Computed values

When the reaction HCOOH* → HCO* + OH* on Rh(111) precovered with 1.9 (Cp) per nm² (1.57 nm² cell) is calculated with optB88-vdW//rev-vdW-DF2 (remark: the same calculation in rev-vdW-DF2 missed its lab check on clean surfaces' barriers; the clean surface's cell may differ in width), the energy of the transition state less that on the clean surface, both relative to the gas is -0.14 eV. When RuF5* → RuF4* + F* on Ru(0001) already carrying 4.9 × 10¹⁴ C2H5/cm² (1.02 nm² cell) is calculated with r2SCAN+rVV10//rev-vdW-DF2 (remark: the same calculation in rev-vdW-DF2 missed its lab check on clean surfaces' barriers; the layer has a lower arrangement that the search missed; the search may have missed a lower arrangement of the layer; further bonds break past the saddle), the energy of the transition state less that on the clean surface, both relative to the gas is 0.06 eV. When (CH3)3CNH2* → CH3C(CH2)(CH3)NH2* + H* on Mo(110) already carrying 1.7 × 10¹⁴ C6H6/cm² (1.75 nm² cell) is calculated with r2SCAN+rVV10//rev-vdW-DF2 (remark: the same calculation in rev-vdW-DF2 missed its lab check on clean surfaces' barriers; the clean surface's cell may differ in width), the energy of the transition state less that on the clean surface, both relative to the gas is 0.18 eV. When the reaction chd* → cyclo[CH2CHCHCHCHCH]* + H* on Ir(111) precovered with 1.9 (Cp) per nm² (1.61 nm² cell, chd: 1,3-cyclohexadiene) is calculated with RPBE//rev-vdW-DF2 (remark: the layer has a lower arrangement that the search missed; the clean surface's cell may differ in width), the energy of the transition state less that on the clean surface, both relative to the gas is 0.82 eV.